NaBa2O6At (space group Fm-3m), -2.4% uniaxial strain along [001] by PBEsol => E$_{strain}$ 4.274 meV per atom, uniaxial normal stress (compression negative) -3.684 GPa
rhombohedral SrLu$_2$HfO$_6$ (strontium lutetium hafnium oxide) (space group R$\bar{3}$), (0001) in-plane biaxial strain of -1% by PET-OMat-S (machine-learned potential) => E$_{strain}$ 2.809 meV per atom, average in-plane stress (σ$_{xx}$ + σ$_{yy}$)/2 (tensile > 0) -3.032 GPa
21H-SiC (space group P3m1), (0001) in-plane biaxial strain of +3% by r²SCAN+D3(BJ) => E$_{strain}$ 33.99 meV per atom, average in-plane stress (σ$_{xx}$ + σ$_{yy}$)/2 (tensile > 0) 16.70 GPa
Ta4Rh (space group I4/m), -3% biaxial strain in the (001) plane by PET-MAD-S 1.6 (machine-learned potential) => E$_{strain}$ 21.46 meV per atom, average in-plane stress (σ$_{xx}$ + σ$_{yy}$)/2 (tensile > 0) -7.129 GPa
hexagonal Ti$_3$Cu$_2$In$_3$ intermetallic (space group P$\bar{6}$2m), (0001) in-plane biaxial strain of +1.6% by r2SCAN (remark: doubtful) => E$_{strain}$ 4.762 meV per atom, average in-plane stress (σ$_{xx}$ + σ$_{yy}$)/2 (tensile > 0) 2.645 GPa
orthorhombic In$_3$PAs$_2$ (space group Imm2), (001) in-plane biaxial strain of +1.6% by PET-OMAD-S+D3(BJ) (machine-learned potential) => E$_{strain}$ 3.050 meV per atom, average in-plane stress (σ$_{xx}$ + σ$_{yy}$)/2 (tensile > 0) 1.135 GPa
rhombohedral NaLiGeTeO$_6$ (space group R3), (0001) in-plane biaxial strain of -1% by PBEsol => E$_{strain}$ 2.637 meV per atom, average in-plane stress (σ$_{xx}$ + σ$_{yy}$)/2 (tensile > 0) -3.304 GPa
cubic La$_6$Al$_2$NO (space group Fm$\bar{3}$m), -3% (110) biaxial strain, out-of-plane dimension fixed by MACE-MPA-0 (machine-learned potential) => E$_{strain}$ 24.26 meV per atom, average in-plane stress (σ$_{xx}$ + σ$_{yy}$)/2 (tensile > 0) -5.441 GPa
L12 TiPd$_3$, (111) in-plane biaxial strain of -2.4% by optB88-vdW => E$_{strain}$ 21.67 meV per atom, average in-plane stress (σ$_{xx}$ + σ$_{yy}$)/2 (tensile > 0) -10.22 GPa
rhombohedral InAlO$_3$ (indium aluminum oxide) (space group R3c), (0001) in-plane biaxial strain of -1.5% by PET-MAD-S 1.6 (machine-learned potential) => E$_{strain}$ 7.260 meV per atom, average in-plane stress (σ$_{xx}$ + σ$_{yy}$)/2 (tensile > 0) -7.742 GPa
CdHg4Se5 (space group I-4), -4.5% biaxial strain in the (001) plane, other dimensions held by PBEsol => E$_{strain}$ 44.98 meV per atom, average in-plane stress (σ$_{xx}$ + σ$_{yy}$)/2 (tensile > 0) -6.060 GPa
Sr8AuN4 (space group R-3m), +2.4% shear strain between [11-20] and [0001] by MACE-MPA-0 (machine-learned potential) => E$_{strain}$ 0.548 meV per atom, shear component of the stress tensor 0.253 GPa
NiAs-type BaO, (11$\bar{2}$0) in-plane biaxial strain of -0.8% by rigid-ion Morse (force field) => E$_{strain}$ 0.815 meV per atom, average in-plane stress (σ$_{xx}$ + σ$_{yy}$)/2 (tensile > 0) -0.779 GPa
orthorhombic Ti$_7$W$_5$ intermetallic (space group Cmmm), +3% (001) biaxial strain, out-of-plane dimension fixed by EAM (force field) => E$_{strain}$ 33.96 meV per atom, average in-plane stress (σ$_{xx}$ + σ$_{yy}$)/2 (tensile > 0) 10.16 GPa
vacancy-ordered double perovskite Cs$_2$PtI$_6$, (111) in-plane biaxial strain of +0.75% by PBEsol => E$_{strain}$ 0.298 meV per atom, average in-plane stress (σ$_{xx}$ + σ$_{yy}$)/2 (tensile > 0) 0.168 GPa
ZrAl3-type Pd$_3$In (space group I4/mmm), (001) in-plane biaxial strain of +0.5% by PET-OMat-S (machine-learned potential) => E$_{strain}$ 0.249 meV per atom, average in-plane stress (σ$_{xx}$ + σ$_{yy}$)/2 (tensile > 0) 0.535 GPa
orthorhombic TiPdGe (titanium palladium germanide) (space group Pnma), uniaxial strain ∥ [001]: -0.5% by r2SCAN => E$_{strain}$ 0.272 meV per atom, uniaxial normal stress (compression negative) -1.111 GPa
Ta11Cr (space group Cmmm), +0.8% biaxial strain in the (100) plane by PET-OMat-S (machine-learned potential) => E$_{strain}$ 1.052 meV per atom, average in-plane stress (σ$_{xx}$ + σ$_{yy}$)/2 (tensile > 0) 1.234 GPa
monoclinic Sr$_4$CrFeO$_6$ (strontium chromium iron oxide) (space group C2/m), uniaxial strain ∥ [001]: +0.8% by vdW-DF2 (remark: doubtful) => E$_{strain}$ 0.008 meV per atom, uniaxial normal stress (compression negative) -0.103 GPa
tetragonal Ge$_3$SnSe$_2$Te$_2$ (space group P4mm), uniaxial strain ∥ [110]: +1.6% by mBEEF => E$_{strain}$ 3.121 meV per atom, uniaxial normal stress (compression negative) 2.065 GPa
hexagonal Sr$_3$MnN$_3$ (strontium manganese nitride) (space group P6$_3$/m), (0001) in-plane biaxial strain of +0.5% by PET-OMat-S (machine-learned potential) => E$_{strain}$ 0.163 meV per atom, average in-plane stress (σ$_{xx}$ + σ$_{yy}$)/2 (tensile > 0) 0.255 GPa
CdZnTe2 (space group Pna21), -2.4% uniaxial strain along [001] by PET-OMat-S (machine-learned potential) => E$_{strain}$ 3.678 meV per atom, uniaxial normal stress (compression negative) -1.504 GPa
Mn2FeCo4Ni5 (space group Pmm2), +3% biaxial strain in the (001) plane, other dimensions held by MEAM (force field) => E$_{strain}$ 23.98 meV per atom, average in-plane stress (σ$_{xx}$ + σ$_{yy}$)/2 (tensile > 0) 10.57 GPa
monoclinic K$_2$TaNbO$_6$ (potassium tantalum niobium oxide) (space group Cm), uniaxial strain ∥ [001]: +2% by PET-OMAD-S (machine-learned potential) (remark: doubtful) => E$_{strain}$ 1.887 meV per atom, uniaxial normal stress (compression negative) 2.106 GPa
hexagonal Lu$_3$O (lutetium oxide) (space group P6$_3$/mcm), (10$\bar{1}$0) in-plane biaxial strain of +1.6% by PET-OMat-S (machine-learned potential) => E$_{strain}$ 4.322 meV per atom, average in-plane stress (σ$_{xx}$ + σ$_{yy}$)/2 (tensile > 0) 1.937 GPa
orthorhombic SrLaCuS$_3$ (strontium lanthanum copper sulfide) (space group Cmcm), uniaxial strain ∥ [010]: -1.6% by r2SCAN => E$_{strain}$ 1.067 meV per atom, uniaxial normal stress (compression negative) -0.820 GPa
trigonal Sn$_3$Zr$_2$SSe$_9$ (space group P3m1), uniaxial strain ∥ [11$\bar{2}$0]: +1.5% by r²SCAN+D3(BJ) => E$_{strain}$ 1.824 meV per atom, uniaxial normal stress (compression negative) 1.532 GPa
rhombohedral SnBiSe$_3$ (tin bismuth selenide) (space group R$\bar{3}$), (0001) in-plane biaxial strain of +0.8% by vdW-DF2 => E$_{strain}$ 0.817 meV per atom, average in-plane stress (σ$_{xx}$ + σ$_{yy}$)/2 (tensile > 0) 0.497 GPa
tetragonal Zr$_4$NO (space group I4$_1$md), uniaxial strain ∥ [001]: -2% by PBEsol => E$_{strain}$ 6.223 meV per atom, uniaxial normal stress (compression negative) -6.288 GPa
orthorhombic ordered Sn$_{2.5}$Si$_{1.5}$Pb (space group Imm2), (001) in-plane biaxial strain of +0.5% by MACE-MPA-0 (machine-learned potential) (remark: doubtful: it relaxed to a cell whose proportions differ from the given one's by over 8%) => E$_{strain}$ 0.104 meV per atom, average in-plane stress (σ$_{xx}$ + σ$_{yy}$)/2 (tensile > 0) 0.107 GPa
SiP2O6F2 (space group P-3), -1.5% biaxial strain in the (0001) plane by r²SCAN+D3(BJ) => E$_{strain}$ 2.759 meV per atom, average in-plane stress (σ$_{xx}$ + σ$_{yy}$)/2 (tensile > 0) -2.264 GPa
monoclinic CaGe$_4$O$_9$ (space group C2), (010) in-plane biaxial strain of +0.5% by PBEsol => E$_{strain}$ 0.294 meV per atom, average in-plane stress (σ$_{xx}$ + σ$_{yy}$)/2 (tensile > 0) 1.031 GPa